{"formula": "Al3GaAs4", "sg": "P-43m", "xc": "PET-OMAD-S (machine-learned potential)", "bulk modulus [GPa]": 66}
{"formula": "GaAlO3", "sg": "R3c", "case": "(11-20) slab, t_film = 7.3 Å", "xc": "HSE06@PBE", "electron affinity [eV]": 4.41}
{"formula": "InGaN2", "sg": "P3m1", "case": "(11-20) slab, t_film = 10.1 Å", "xc": "HSE06@PBE", "electron affinity [eV]": 4.44}
{"formula": "Bi2Sb2SeS3Te2", "sg": "Pm", "case": "two-dimensional (2D) nanosheet, 2 ML", "xc": "HSE06@PBE", "remark": "doubtful", "electron affinity [eV]": 4.47}
{"formula": "TiNbVN3", "sg": "C2", "xc": "PBEsol", "volume [Å³/atom]": 9.5}
{"formula": "Ti2Pt2GeSi", "sg": "Pmn21", "case": "Al at the Si position, 1/4 substitution", "xc": "r2SCAN", "density of states within about 0.4 eV of the Fermi level [states/eV per atom]": 0.476}
{"formula": "PdNiGeSi", "sg": "Pmm2", "case": "(110) slab, t_film = 7.1 Å", "xc": "PBE", "density of states within about 0.2 eV of the Fermi level [states/eV per atom]": 0.404}
{"formula": "Sc2Ge2Te5", "sg": "P-3m1", "case": "neutral Ge interstitial, 36 atoms per supercell, pure elements as reference", "xc": "LDA", "formation energy [eV]": 1.13}